First-principles data

Formula & Symmetry & Method & Free-carrier plasma frequency [eV] & RMS Fermi velocity [×10⁵ m/s] & Product of electrical resistivity ρ and carrier mean free path λ [×10⁻¹⁶ Ω m²] & Plasma frequency along the direction where it is lowest [eV] & Largest intraband plasma frequency [eV] & Resistivity scaling figure of merit ρλ for the best axis [×10⁻¹⁶ Ω m²] \\
\hline
monoclinic La$_6$CO$_3$N$_2$ & No. 12 & DFT-r2SCAN & 4.09 & 6.96 & 20.9 & 4.06 & 4.13 & 20.5 \\
orthorhombic YScIr$_2$Ge$_4$ & No. 71 & DFT-r2SCAN & 3.28 & 5.01 & 24.9 & 2.39 & 4.54 & 13.5 \\
tetragonal Sc$_2$Zn$_2$Sn & No. 127 & DFT-r2SCAN & 2.91 & 4.27 & 28.0 & 2.83 & 3.05 & 24.7 \\
tetragonal La$_8$SiSb$_5$ & No. 82 & r²SCAN+rVV10 & 1.96 & 2.11 & 28.3 & 1.64 & 2.10 & 24.9 \\
orthorhombic Ca$_2$Au$_6$In$_3$ & No. 65 & DFT-r2SCAN & 5.54 & 8.66 & 14.5 & 5.34 & 5.72 & 14.1 \\
trigonal NiIr$_2$ & No. 164 & DFT-r2SCAN & 6.82 & 4.73 & 5.69 & 5.54 & 7.37 & 4.88 \\
tetragonal Co$_3$Ni$_2$ & No. 123 & DFT-r2SCAN & 6.90 & 5.50 & 7.39 & 6.57 & 7.05 & 6.29 \\
tetragonal LaY$_5$Ag$_4$ & No. 123 & DFT-r2SCAN & 3.73 & 4.17 & 15.5 & 2.67 & 4.15 & 12.5 \\
V2Fe2Au & P4/mbm & DFT-r2SCAN & 3.17 & 2.78 & 14.9 & 2.55 & 4.13 & 9.12 \\
tetragonal CaHfTaIr$_2$ & No. 119 & DFT-r2SCAN & 3.54 & 4.29 & 17.9 & 3.47 & 3.68 & 16.0 \\
hexagonal Y$_3$Mg$_3$Pt$_2$Ga & No. 189 & DFT-r2SCAN & 3.79 & 4.12 & 15.6 & 2.50 & 5.52 & 7.69 \\
monoclinic VRu$_3$Ir & No. 11 & DFT-r2SCAN & 4.02 & 3.25 & 11.0 & 3.43 & 4.76 & 8.08 \\
Y2Zn16Ga & R3m & DFT-r2SCAN & 4.31 & 7.76 & 21.8 & 4.06 & 4.75 & 18.9 \\
orthorhombic In$_2$Sn$_3$Bi$_2$ & No. 58 & r²SCAN+rVV10 & 5.16 & 7.83 & 15.9 & 4.03 & 6.39 & 11.2 \\
Hf3Zr3GaBi2 & P-62m & DFT-r2SCAN & 2.00 & 3.35 & 43.3 & 1.41 & 2.82 & 22.3 \\
tetragonal PdInGa$_5$ & No. 123 & DFT-r2SCAN & 8.15 & 10.9 & 8.52 & 7.58 & 8.42 & 8.07 \\
ScAlGe & Cmcm & DFT-r2SCAN & 3.99 & 5.85 & 20.0 & 3.42 & 4.46 & 14.8 \\
rhombohedral Sc$_3$VFe$_8$ & No. 160 & DFT-r2SCAN & 3.31 & 3.43 & 18.8 & 3.29 & 3.32 & 18.5 \\
tetragonal PdCuAu & No. 107 & DFT-r2SCAN & 6.74 & 9.45 & 10.4 & 6.68 & 6.86 & 10.1 \\
monoclinic ThRuGa$_2$ & No. 11 & DFT-r2SCAN & 3.08 & 4.10 & 22.7 & 2.51 & 3.59 & 17.1 \\
orthorhombic Sb$_2$Se & No. 35 & r²SCAN+rVV10 & 5.54 & 9.75 & 17.0 & 3.58 & 6.61 & 12.9 \\
orthorhombic Ir$_6$Zn$_5$Ga & No. 71 & DFT-r2SCAN & 7.09 & 7.54 & 8.42 & 6.88 & 7.37 & 8.03 \\
monoclinic La$_{12}$Co$_2$Ir$_5$ & No. 12 & DFT-r2SCAN & 2.05 & 2.39 & 30.1 & 1.78 & 2.27 & 25.7 \\
tetragonal Mg$_3$Ag$_{12}$Zn & No. 123 & DFT-r2SCAN & 8.01 & 12.4 & 9.88 & 7.70 & 8.16 & 9.57 \\
PdPt2Be3 & P-3m1 & DFT-r2SCAN & 6.72 & 6.94 & 9.67 & 6.69 & 6.73 & 9.39 \\
hexagonal GdCuPb & No. 194 & DFT-r2SCAN & 2.22 & 4.59 & 51.8 & 1.72 & 2.43 & 45.7 \\
Y5Ag4Au & P4/mmm & DFT-r2SCAN & 4.94 & 6.37 & 13.3 & 4.70 & 5.05 & 12.3 \\
La5Pd6 & Cmmm & DFT-r2SCAN & 3.27 & 3.86 & 19.3 & 2.80 & 3.66 & 16.0 \\
tetragonal MnCoGa$_2$ & No. 123 & DFT-r2SCAN & 4.79 & 5.38 & 12.3 & 4.33 & 5.60 & 9.19 \\
HfTi3Al3 & P63/m & DFT-r2SCAN & 1.97 & 2.23 & 30.1 & 1.68 & 2.44 & 19.7 \\
monoclinic Fe$_2$Pd$_4$Pt$_3$ & No. 12 & DFT-r2SCAN & 3.99 & 3.30 & 14.1 & 3.67 & 4.41 & 12.7 \\
hexagonal Ti$_6$SnBi$_2$ & No. 189 & DFT-r2SCAN & 1.35 & 2.03 & 56.1 & 1.28 & 1.49 & 44.1 \\